First-principles data

a free-standing (100) film of 6 cation layers cut from antipolar orthorhombic (Pbca) HfO2, indexed on a 10.0 × 5.2 × 5.0 Å cell, with 2 NH3 taken up on each face per 26 Å² cell by r²SCAN+rVV10 (remark: not checked against measurements) -> cation layer 1–2 spacing change vs. bulk (layer 1 at surface, avg. of both sides) -1.5 %, cation layer 3–4 spacing change vs. bulk (layer 1 at surface, avg. of both sides) -0.2 %
freestanding (001)-oriented rutile TiO2 (P42/mnm) film 10 cation layers thick, p(2×2), 2 × (3 O → 2 N) per face per 84 Å² cell by r²SCAN+rVV10 (remark: not checked against measurements) -> Δd_1,2/d_bulk (cation layers counted from the higher-vacuum-level face) 15.9 %, Δd_2,3/d_bulk (cation layers counted from the higher-vacuum-level face) -12.2 %, Δd_3,4/d_bulk (cation layers counted from the higher-vacuum-level face) 9.3 %, Δd_4,5/d_bulk (cation layers counted from the higher-vacuum-level face) -6.2 %, Δd_5,6/d_bulk (cation layers counted from the higher-vacuum-level face) 4.4 %, Δd_6,7/d_bulk (cation layers counted from the higher-vacuum-level face) -0.7 %
Pca2_1 Hf0.5Zr0.5O2 (101) slab in vacuum (8 cation layers), polarization along c, alternating Hf and Zr planes, 2 O per 37 Å² cell on each surface replaced by 2 F each by r²SCAN+rVV10 (remark: not checked against measurements; it may have no barrier to the lower form; only metastable) -> interlayer relaxation between cation layers 1 and 2 relative to the bulk (numbered from the positive polar surface) 2.9 %, interlayer relaxation between cation layers 2 and 3 relative to the bulk (numbered from the positive polar surface) -3.7 %, interlayer relaxation between cation layers 3 and 4 relative to the bulk (numbered from the positive polar surface) -0.2 %, interlayer relaxation between cation layers 5 and 6 relative to the bulk (numbered from the positive polar surface) -1.1 %